Crystal, Case, Theory, Remark, Adsorption energy before reaction (negative if bound) [eV], Reaction energy (from the separated reactants to the separated products) [eV], "Reaction energy (from the separated reactants to the separated products, at the best site found) [eV]", "Reaction energy (from the separated reactants to the adsorbed products, before desorption) [eV]", Desorption energy of the gaseous product [eV]
α-cristobalite SiO2(101) with 4.9 single silanols per nm², "reaction O-SiMe3* + SiH(NMe2)3 → O-SiH(NMe2)2* + SiMe3(NMe2) (inhibitor's displacement; following O-H* + SiMe3(NMe2) → O-SiMe3* + HNMe2; the grafted Si is bonded to one O of the surface), 1.63 nm² cell", rev-vdW-DF2//r²SCAN+rVV10, not checked against measurements, -0.91, 0.03, -0.20, -0.44, 0.48